Simulation summary

[r2SCAN] oxygen vacancy containing a single hydrogen atom, low-density amorphous InGaZnO4, 5.24 g/cc, H attached to both Zn (1.74 Å) and In (1.86 Å), 2.71 Å from the closest O, charge state q = +1 (remark: a learned potential made the glass; this method's wavenumbers just missed their lab check): harmonic ν_max of H = 1426 cm-1, QTAIM charge of H = -0.41 e